Simulation summary

Mg2PdPt intermetallic (P4/mmm) by r²SCAN → mass density 9.35 g/cm³, energy relative to competing phases 11 meV per atom, cohesive energy per atom 4.12 eV atom⁻¹, total DOS at the Fermi energy 0.21 per eV per atom
lithium technetium iodide (Li2TcI6) (P-31m) by r²SCAN → maximum magnetic moment on an individual atom 2.21 μB, magnetization 0.00 T, energy gain of the FM state over the most stable alternative spin configuration -31 meV per magnetic atom